At the DFT (r2SCAN) level, the (010) VAgSrTe3 surface in P2_1/m, No. 11 (film 8.4 angstroms in thickness) shows a magnetic moment of 0.33 μ_B/atom.
According to DFT (r2SCAN), TiY3O6 in R3, No. 146 has a magnetic moment of 0.10 μ_B/atom.
At the hybrid DFT (HSE06) level, the (11-20) surface of CoCu2Al3 in P3m1 (8.2 Å film) shows a magnetic moment of 0.27 μ_B/atom.
At the DFT (LDA) level, the (110) ZnCoRhTa surface in F-43m, No. 216 (film 6.4 angstroms in thickness) shows a magnetic moment of 0.00 μ_B/atom.
At the hybrid DFT (HSE06) level, the (001) surface of Co2Pd3Ni4 in C2/m (11.0 Å film) shows a magnetic moment of 0.97 μ_B/atom.
According to DFT (r2SCAN), the (010) CrTl2AgCl6 surface in C2/m, No. 12 (film 13.8 angstroms in thickness) has a magnetic moment of 0.30 μ_B/atom.
According to rMS-RPBEl, FeCrVSi in F-43m, No. 216 has a magnetic moment of 0.25 μ_B/atom.
According to DFT (LDA), the (110) Heusler InCu2Mn surface (film 8.6 angstroms in thickness) has a magnetic moment of 0.95 μ_B/atom.
At the HSE12 level, the (110) surface of FeCo5 in P4/mmm (10.4 Å film) shows a magnetic moment of 2.17 μ_B/atom.
According to HSE03, the (11-20) Cu2NiRu surface in R3m, No. 160 (film 3.9 angstroms in thickness) (remark: doubtful: the cells may be in different spin or electronic states, so their differences needn't come from the stated change) has a magnetic moment of 0.61 μ_B/atom.
According to hybrid DFT (HSE06), the (11-20) surface of Rh3NiGa2 in P-3m1 (4.2 Å film) has a magnetic moment of 0.33 μ_B/atom.
According to hybrid DFT (HSE06), the (010) double perovskite OsScCa2O6 surface (film 11.2 angstroms in thickness) (remark: not the ground state) has a magnetic moment of 0.30 μ_B/atom.